Calculations on P on the Te site (site 3 of 6) in ZnHg6SeTe6 (space group R3m, rhombohedral) (dopant: P, 5.56%) with DFT (PBE) yield a calculated E_LUMO − E_HOMO of 0.000 eV.

Calculations on Bi2SnSb2Te7 (space group P-3m1, trigonal) with PBE+D3(BJ) yield a calculated E_LUMO − E_HOMO of 0.123 eV.

Calculations on BiSbTe3 (space group C2/m, monoclinic) with DFT-LDA yield a calculated E_LUMO − E_HOMO of 0.000 eV.

With PBE+D3(BJ), we obtain for a Bi substitutional in Te-I (+1.2% biaxial strain in the (0001) plane, 1/27 doping) a calculated E_LUMO − E_HOMO of 0.000 eV.

With HSE06@PBE, we obtain for N on the O site (next to 1 Nb) in B-Nb2O5 (space group C2/c, monoclinic) (1 in every 20 substituted) a calculated E_LUMO − E_HOMO of 1.866 eV, a total spin moment per cell of 1 μB and a maximum site-projected spin moment of 0.254 μB.

With DFT (PBEsol), we obtain for Pb on the In site in InGaAl2Sb4 (indium gallium aluminum antimonide) (space group P3m1, trigonal) (1 in every 4 substituted) a calculated E_LUMO − E_HOMO of 0.000 eV.

With DFT-LDA, we obtain for Cd4S2SeTe (space group Pm, monoclinic) a calculated E_LUMO − E_HOMO of 0.036 eV.

Calculations on a neutral Si vacancy (site 6 of 6) in Ge2Si3 (space group R3m) (40-atom cell) with r2SCAN meta-GGA yield a calculated E_LUMO − E_HOMO of 0.000 eV.

With HSE06@PBE, we obtain for a neutral C monovacancy (site 8 of 8) in ordered Sn0.125Si0.875C (space group Cm, monoclinic) (32-atom supercell) (remark: doubtful) a calculated E_LUMO − E_HOMO of 0.244 eV.

With DFT (PBEsol), we obtain for ReSTe (space group F-43m, cubic) a calculated E_LUMO − E_HOMO of 0.050 eV.

With r2SCAN meta-GGA, we obtain for P substituting for Si (site 3 of 4) in SnGe2Si2 (space group Cm) (1 in 12) a calculated E_LUMO − E_HOMO of 0.000 eV.

Calculations on neutral H in an interstitial position in KBr (potassium bromide) (space group Pm-3m, cubic) (32-atom supercell) with DFT (PBEsol) yield a calculated E_LUMO − E_HOMO of 1.296 eV.